{"formula": "BaB₄N₅H", "sg": "P2₁/c", "xc": "DFT-HSE06", "calculated E_g^dir [eV]": 3.86}
{"formula": "SnPt₃", "sg": "I4/mmm", "case": "(211) surface plane", "xc": "DFT-r2SCAN", "surface energy γ [J m-2]": 1.29}
{"formula": "α-tin(II) sulfide", "case": "substitutional chlorine impurity at the sulfur site", "xc": "a hydrogen-like model (on r2SCAN+rVV10's band mass)", "remark": "a hydrogen-like estimate", "min(E_T − E_V, E_C − E_T) for the deepest defect level in HSE06 [eV]": 0.00, "E_C − E_D for Cl (HSE06) [eV]": 0.00}
{"formula": "MnZnTeO₆", "sg": "P312", "xc": "DFT-r2SCAN", "site magnetic moment (max.) [μB]": 2.47, "saturation magnetization [T]": 0.00, "magnetic energy difference ΔE = E_other − E_FM (lowest-energy other order) [meV per magnetic atom]": -6}
{"formula": "Ga₂ZnPt₂K", "sg": "P4/nmm", "xc": "r2SCAN+rVV10", "shear modulus [GPa]": 16, "E [GPa]": 43}
{"formula": "Al₁₆Y₇SbN₂₄", "sg": "Pm", "xc": "r2SCANh", "calculated band-gap energy [eV]": 2.31}
{"formula": "Ag2InGaTe2Se2", "sg": "C2", "xc": "an optimally tuned hybrid (PBE-based)", "tuned SR EXX fraction [%]": 31.4, "⟨r²⟩ − ⟨r⟩² of the Wannier function used for tuning [Å²]": 3.22}
{"formula": "Ba₂₄HgHf₅O₃₆", "sg": "P1", "case": "(12̄0) surface plane", "xc": "DFT-r2SCAN", "surface energy γ [J m-2]": 0.62}
{"formula": "Mo₁₄KSb₄", "sg": "P4/mmm", "xc": "DFT-r2SCAN", "magnetic moment [Bohr magnetons per atom]": 0.00}
{"formula": "CuSb", "sg": "P3̄m1", "xc": "DFT-r2SCAN", "formation energy from the elements [eV per atom]": 0.24}
{"formula": "CdAl2SiP4", "sg": "Pc", "case": "Ag on Cd's site", "xc": "the study of a defect (r2SCAN+rVV10, against HSE06's band edges)", "defect formation energy E_f (E_F at midgap, most favorable chemical potentials) [eV]": 0.29}
{"formula": "Ga₂Ni₆O₉", "sg": "P3̄1m", "xc": "DFT-HSE06", "calculated E_g^dir [eV]": 4.32, "calculated density [g/cm3]": 6.52, "energy relative to the most stable decomposition products [meV per atom]": 68}
{"formula": "In₄Pd₂₅Mo₃", "sg": "Fm3̄m", "xc": "DFT-r2SCAN", "calculated density [g/cm3]": 11.42, "energy relative to the most stable decomposition products [meV per atom]": 40, "atomisation energy per atom [eV per atom]": 4.29, "electronic DOS g(E_F) [per eV per atom]": 0.67}
{"formula": "Ta₃BaSe₆", "sg": "P6̄2m", "xc": "r2SCAN+rVV10", "calculated density [g/cm3]": 7.47, "atomisation energy per atom [eV per atom]": 5.59, "electronic DOS g(E_F) [per eV per atom]": 0.36}
{"formula": "In2GaAs3", "sg": "I-4m2", "xc": "DFT-r2SCAN", "shear modulus [GPa]": 33, "E [GPa]": 84}
{"formula": "NbV7F16", "sg": "Immm", "case": "(100) surface", "xc": "r2SCAN+U", "ionization potential (IP) [eV]": 3.71}